F at the coincidence boundary between Ir (111) and TiN (001), one solute atom per 1.02 nm², matched at 16:11 surface cells, rotated by 4.3°, TiN strained by 3.6% and 0.3%; DFT-r2SCAN (remark: not checked against measurements; an idealized interface, with no sites tried inside the TiN); solute segregation energy to the free TiN fracture surface relative to a substitutional site in bulk Ir (negative if bound): -6.28 eV
titanium impurity at the CSL Σ5 (210)[001] symmetric tilt boundary in fcc iridium, one solute atom per 0.83 nm²; DFT-r2SCAN (remark: not checked against measurements; the fracture surfaces are metastable); segregation energy to the free surface, referenced to a substitutional solute in bulk Ir, most favourable site on either fracture surface (negative favours segregation): -0.29 eV